Q: What does SCAN give for Ta2WCN2 (space group Pm) (remark: doubtful: it includes the strain energy of another functional's geometry)?
A: The E_f is -0.69 eV per atom.

Task: estimate the DFT (r2SCAN) result for ScInN2 (space group R-3m).
Answer: hole eff. mass (directional harmonic avg.) 0.423 m_e

Task: estimate the DFT (PBEsol) result for Sb2GaAs3 (space group #156) (at the lattice parameters of In2GaAs3).
Answer: mean NN distance 2.711 angstrom and ⟨d⟩ from the Sb site to its 4 NNs 2.812 angstrom

Task: estimate the DFT (r2SCAN) result for L10 MnNi (space group P4/mmm) (at 12 GPa).
Answer: net magnetization 0.00 μ_B/atom

Task: estimate the DFT-LDA result for AlCo8Ta3 (space group #12) (under 4.5 GPa pressure).
Answer: electronic density of states near the Fermi level (within about 0.4 eV) 0.686 states/eV per atom

Task: estimate the DFT (r2SCAN) result for Bi2Ag2Au (space group #64) ((100) biaxial strain, ε∥ = +2.4%, ε⊥ = 0).
Answer: elastic strain energy 12.51 meV/atom and average in-plane stress (tensile positive) 3.280 GPa

Task: estimate the DFT (PBEsol) result for Sn3PdAu2 (space group #167).
Answer: bulk modulus B 100 GPa

Q: What does revPBE give for FeMo (space group Pm-3m)?
A: The maximum local spin moment is 2.198 μ_B.